## ordered ZrI$_{0.5}$Cl$_{2.5}$ in Amm2
hybrid DFT (HSE06) results
theoretical band gap: 0.96 eV

## K2PtS2 in Immm
DFT (PBE) results
theoretical band gap: 1.17 eV